Computed values

BiLa2O2 (space group Ibam), temperature: 300, bands: hse06, doping: 20 by Boltzmann transport at a constant relaxation time (r2SCAN's bands fitted to HSE06's, with spin-orbit coupling) -> Seebeck coefficient at 300 K and an electron concentration of 10²⁰ cm⁻³ in the constant relaxation time approximation -149 μV K⁻¹, conductivity effective mass at an electron concentration of 10²⁰ cm⁻³ and 300 K 0.40 m_0, Fermi surface complexity factor at 300 K for an electron concentration of 10²⁰ cm⁻³ 5.8, power factor S²σ at optimal electron doping at 300 K for a relaxation time of 10 fs 17.3 μW/(cm K²), peak thermoelectric power factor (PF) for electrons along the most favorable axis at 300 K with a constant relaxation time of 10 fs 28.1 μW/(cm K²), peak σS² along the most favorable axis relative to σS² along the least favorable axis at equal n-type doping (300 K) 27.0
HfSeTe (space group P3m1), temperature: 300, bands: hse06, doping: 20 by Boltzmann transport at a constant relaxation time (r2SCAN's bands fitted to HSE06's, with spin-orbit coupling) -> Seebeck coefficient at 300 K and an electron concentration of 10²⁰ cm⁻³ in the constant relaxation time approximation -194 μV K⁻¹, conductivity effective mass at an electron concentration of 10²⁰ cm⁻³ and 300 K 0.47 m_0, Fermi surface complexity factor at 300 K for an electron concentration of 10²⁰ cm⁻³ 8.6, power factor S²σ at optimal electron doping at 300 K for a relaxation time of 10 fs 27.3 μW/(cm K²), peak thermoelectric power factor (PF) for electrons along the most favorable axis at 300 K with a constant relaxation time of 10 fs 40.6 μW/(cm K²), peak σS² along the most favorable axis relative to σS² along the least favorable axis at equal n-type doping (300 K) 25.0
AtAu (space group F-43m) by Boltzmann transport at a constant relaxation time (r2SCAN's bands fitted to HSE06's, with spin-orbit coupling) -> Seebeck coefficient at 300 K and an electron concentration of 10²⁰ cm⁻³ in the constant relaxation time approximation -45 μV K⁻¹, transport effective mass of holes for p = 10²⁰ cm⁻³ at 300 K 0.44 m_0, constant-relaxation-time thermoelectric power for 10²⁰ holes/cm³ at 300 K 69 μV K⁻¹, peak σS² along the most favorable axis relative to σS² along the least favorable axis at equal n-type doping (300 K) 1.0, ratio of the maximum p-type power factor along the best axis to the worst-axis power factor at the same carrier concentration and 300 K 1.0, Fermi surface complexity factor at 300 K for an electron concentration of 10²⁰ cm⁻³ 1.0
Ag3SbTe4 (space group I-42m), temperature: 300, bands: hse06, doping: 20 by Boltzmann transport at a constant relaxation time (r2SCAN's bands fitted to HSE06's, with spin-orbit coupling) -> Seebeck coefficient at 300 K and an electron concentration of 10²⁰ cm⁻³ in the constant relaxation time approximation -74 μV K⁻¹, conductivity effective mass at an electron concentration of 10²⁰ cm⁻³ and 300 K 0.38 m_0, Fermi surface complexity factor at 300 K for an electron concentration of 10²⁰ cm⁻³ 1.7, power factor S²σ at optimal electron doping at 300 K for a relaxation time of 10 fs 4.6 μW/(cm K²), peak thermoelectric power factor (PF) for electrons along the most favorable axis at 300 K with a constant relaxation time of 10 fs 5.2 μW/(cm K²), peak σS² along the most favorable axis relative to σS² along the least favorable axis at equal n-type doping (300 K) 1.5